First-principles data

The reaction Si-CH3 + H2 → Si-H + CH4 of one molecule with one Si-CH3 bond in organosilica glass (SiCOH) with Si:CH3 = 3:1 (model composition Si₃₀C₁₀O₅₅H₃₀) (at one 1.83 Å bond picked for a low product, with the attacked Si bonded to 3 O and 1 C, and the leaving C to 3 H and 1 Si at angles of 110°, 111° and 112° to the bond, with the molecule beside it, before it reacts) was studied in r2SCAN+rVV10 (remark: the glass is a bond-switching model), where its d(Si–C) between the attacked and leaving atoms equals 1.84 angstrom, its Si–H distance (attacked atom to the molecule's attacking atom) equals 2.90 angstrom, its d(H_attacking–H_transferred) equals 0.74 angstrom and its separation between the departing carbon and the hydrogen being transferred equals 2.76 angstrom.